{"formula": "reduced-density amorphous InGaZnO4 (ρ = 5.53 g cm⁻³)", "case": "O atom (of a hydroxyl; neighbours In at 2.13 Å (which has 6 O), In at 2.13 Å (5 O); H at 0.972 Å; 0.97 Å from the defect) at interstitial H (charge +1; as a hydroxyl; nearest metals In at 2.6 Å, In at 2.7 Å, Zn at 2.8 Å, Zn at 3.0 Å and In at 3.1 Å)", "xc": "r2SCAN with half a core hole", "remark": "such values missed their lab check; a learned potential made the glass", "oxygen K-edge absorption threshold shift ΔE relative to the same atom in the absence of the defect [eV]": 2.45, "O K-edge NEXAFS centroid shift referenced to the same atom without the defect [eV]": 1.53}
{"formula": "amorphous In-Ga-Zn oxide (In:Ga:Zn = 3:2:1)", "case": "O atom (neighbours Ga at 1.93 Å (which has 4 O), In at 2.18 Å (6 O), In at 2.26 Å (4 O), In at 2.27 Å (6 O); 2.56 Å from the defect) at an O vacancy (charge 0; the missing O was bonded to 2 In and 1 Ga; nearest metals In at 1.5 Å, In at 1.8 Å, Ga at 2.2 Å, In at 3.6 Å and Ga at 3.7 Å)", "xc": "r2SCAN with half a core hole", "remark": "such values missed their lab check; a learned potential made the glass; the structure isn't a minimum in HSE06", "oxygen K-edge absorption threshold shift ΔE relative to the same atom in the absence of the defect [eV]": -0.81, "O K-edge NEXAFS centroid shift referenced to the same atom without the defect [eV]": -0.25}
{"formula": "amorphous In-Zn-O with In:Zn = 1:2", "case": "O atom (of a hydroxyl; neighbours Zn at 2.05 Å (which has 4 O), Zn at 2.10 Å (5 O), In at 2.30 Å (6 O); H at 0.969 Å; 0.97 Å from the defect) at interstitial H (charge +1; as a hydroxyl; nearest metals Zn at 2.4 Å, Zn at 2.5 Å, Zn at 2.6 Å, Zn at 2.7 Å and In at 2.7 Å)", "xc": "r2SCAN with half a core hole", "remark": "such values missed their lab check; a learned potential made the glass", "oxygen K-edge absorption threshold shift ΔE relative to the same atom in the absence of the defect [eV]": 2.37, "O K-edge NEXAFS centroid shift referenced to the same atom without the defect [eV]": 1.44}
{"formula": "non-crystalline In–Ga–Zn oxide with [In]:[Ga]:[Zn] = 2:1:2", "case": "O atom (neighbours Ga at 1.88 Å (which has 4 O), In at 2.06 Å (5 O), In at 2.30 Å (6 O); 2.24 Å from the defect) at an O vacancy (charge +2; the missing O was bonded to 2 In and 1 Ga; nearest metals Ga at 2.0 Å, In at 2.2 Å, In at 2.5 Å, Ga at 3.3 Å and Zn at 3.6 Å)", "xc": "r2SCAN with half a core hole", "remark": "such values missed their lab check; a learned potential made the glass; includes a lasting rearrangement of the glass", "oxygen K-edge absorption threshold shift ΔE relative to the same atom in the absence of the defect [eV]": -0.47, "O K-edge NEXAFS centroid shift referenced to the same atom without the defect [eV]": 0.12}
{"formula": "amorphous Ga-Zn oxide (Ga:Zn = 1:1)", "case": "O atom (of a hydroxyl; neighbours Ga at 1.87 Å (which has 4 O), Zn at 2.00 Å (4 O); H at 0.966 Å; 0.97 Å from the defect) at interstitial H (charge +1; as a hydroxyl; nearest metals Ga at 2.4 Å, Zn at 2.6 Å, Ga at 3.2 Å, Zn at 3.4 Å and Zn at 3.6 Å)", "xc": "r2SCAN with half a core hole", "remark": "such values missed their lab check; a learned potential made the glass; includes a lasting rearrangement of the glass", "oxygen K-edge absorption threshold shift ΔE relative to the same atom in the absence of the defect [eV]": 2.48, "O K-edge NEXAFS centroid shift referenced to the same atom without the defect [eV]": 1.40}
{"formula": "amorphous In-Ga-O with In:Ga = 2:1", "case": "O atom (neighbours In at 2.08 Å (which has 5 O), In at 2.11 Å (5 O), In at 2.18 Å (6 O); 2.24 Å from the defect) at an O vacancy (charge +2; the missing O was bonded to 3 In; nearest metals In at 2.2 Å, In at 2.3 Å, In at 2.5 Å, In at 3.4 Å and In at 3.4 Å)", "xc": "r2SCAN with half a core hole", "remark": "such values missed their lab check; a learned potential made the glass", "oxygen K-edge absorption threshold shift ΔE relative to the same atom in the absence of the defect [eV]": -0.32, "O K-edge NEXAFS centroid shift referenced to the same atom without the defect [eV]": 0.32}
{"formula": "amorphous Ga-Zn-O with Ga:Zn = 1:2", "case": "O atom (of a hydroxyl; neighbours Ga at 1.88 Å (which has 4 O), Zn at 1.98 Å (4 O); H at 1.037 Å; 1.04 Å from the defect) at interstitial H (charge +1; as a hydroxyl; nearest metals Ga at 2.3 Å, Zn at 2.4 Å, Ga at 2.4 Å, Ga at 2.6 Å and Zn at 2.7 Å)", "xc": "LAK with a full core hole on r2SCAN geometries", "remark": "such values missed their lab check; a learned potential made the glass", "oxygen K-edge absorption threshold shift ΔE relative to the same atom in the absence of the defect [eV]": 1.77, "O K-edge NEXAFS centroid shift referenced to the same atom without the defect [eV]": 0.97}